- Mg2O3Zn (P-3m1): r²SCAN+D4 lowest zone-center optical phonon frequency (negative if imaginary) 144.2 cm⁻¹, average high-frequency dielectric constant 3.447, static refractive index n(0) averaged over directions 1.857, birefringence Δn (n_e − n_o) -0.017
- LuO3Y (P3m1), under biaxial strain of -1.5% in the (0001) plane: PBEsol hole effective mass m_h* harmonically averaged over directions 0.863 m_e
- Ge2Si4W3 (Cm), under biaxial strain of +1.5% in the (100) plane: LDA (remark: doubtful) electronic density of states near the Fermi level (within about 0.2 eV) 0.136 states/eV per atom
- As6Ga5In (P3m1), [0001] axis strained uniaxially by -1%: r2SCAN total energy per atom referenced to zero strain 1.113 meV atom⁻¹, uniaxial stress (tension positive) -1.506 GPa